Simulation summary

Q: What does DFT-HSE06 give for a neutral Ag vacancy in SrYAgSe3 [C2/m] (36-atom cell)?
A: The calculated largest eigenvalue gap in the neighborhood of the Fermi level is 1.652 eV and the calculated ε(lowest unoccupied) − ε(highest occupied) is 0.000 eV.

Task: estimate the DFT-PBEsol result for the (010) WCo5Pt6 surface [Cmmm, #65] (film thickness 11.3 Å).
Answer: E_vac − EF 5.14 eV

Task: estimate the DFT-HSE06 result for BaLa2SnO6 [P21/c].
Answer: shortest interatomic distance d_min 2.036 Å

Q: What does DFT-r2SCAN give for RuPtNi2Al2 [P4mm, #99]?
A: The lattice parameter along the a axis is 2.827 Å and the length of lattice vector c is 9.473 Å.